Simulation summary

crystal  case  method  remark  mean O Born charge Z* parallel to a [e]  mean oxygen dynamical effective charge along the b axis [e]  average Born effective charge of O along the c axis [e]
Be-doped rock-salt MgO (2 Be replacing Mg in 16 formula units)  single SQS realization, lattice and atoms fully relaxed at zero pressure, Cm, axes apc ≤ bpc ≤ cpc  PBEsol on r2SCAN+rVV10 geometries  not checked against measurements  -1.96  -1.96  -1.97
(110)-stacked superlattice of SrO and BaO, both in the sodium chloride structure  3 and 1 cation planes in turn, stress-free, space group Pmmm, pseudocubic axes a ≤ b  PBEsol on r2SCAN+rVV10 geometries  not checked against measurements  -2.53  -2.53  -2.54
coherent periodic TiO2/ZrO2 multilayer in the anatase structure with (001)-oriented layers  3 and 1 cation planes in turn, stress-free, space group C2, the ideal anatase cell's axes a ≤ b  PBEsol on r2SCAN+rVV10 geometries  not checked against measurements; its symmetry isn't settled  -3.07  -3.07  -2.73
rutile cell of 16 TiO2 formula units with 2 Ti replaced with Dy and 1 O atom removed  lowest-energy config. found, stress = 0, SG P1, ideal rutile axes, a ≤ b  PBEsol on r2SCAN+rVV10 geometries  not checked against measurements; the rutile cell is partly reconstructed; the rutile cell can't hold a distortion that may lower it  -2.81  -2.79  -3.31
Ruddlesden-Popper-type Ca3Ti2O7  (001) film at +2% biaxial strain, space group Cmc21, the ideal Ruddlesden-Popper cell's axes a ≤ b  PBEsol on r2SCAN+rVV10 geometries  not checked against measurements  -2.80  -2.80  -2.75
coherent periodic TiO2/GeO2 multilayer in the anatase structure with (100)-oriented layers  1 and 1 cation planes in turn, stress-free, space group P21/m, the ideal anatase cell's axes  PBEsol on r2SCAN+rVV10 geometries  not checked against measurements  -2.55  -2.66  -2.34
periodic stack of TiO2 and SnO2 (100) layers sharing one rutile lattice  1/3 cation-plane sequence, zero-stress P2 structure, undistorted rutile reference frame  PBEsol on r2SCAN+rVV10 geometries  not checked against measurements  -2.25  -2.28  -2.47
rutile-phase TiO2 containing 4 Sc and 4 Ta in place of Ti atoms per 8 formula units  lowest-energy config. found, stress = 0, SG P-421m, ideal rutile axes a ≤ b  PBEsol on r2SCAN+rVV10 geometries  not checked against measurements  -2.80  -2.80  -3.09